compound; space group; functional; mean Ir-site bond distance (CN = 10) [Å]
CoIr3Si4; Pm; DFT-PBEsol; 2.631
ordered IrGe0.5Si0.5; P21/m; DFT-PBEsol; 2.678
IrPdNi2Si4 (iridium palladium nickel silicide); Pm; DFT-PBE; 2.581
PtIrSi2 (platinum iridium silicide); Pm; DFT-r2SCAN; 2.645
Pt2PdIrSi4; Pm; DFT-PBEsol; 2.627
IrNi3Si4 (iridium nickel silicide); Pm; DFT-r2SCAN; 2.549
PtIr2NiSi4; Pm; DFT-PBE; 2.625
Ir4GeSi3; Pm; DFT-PBEsol; 2.665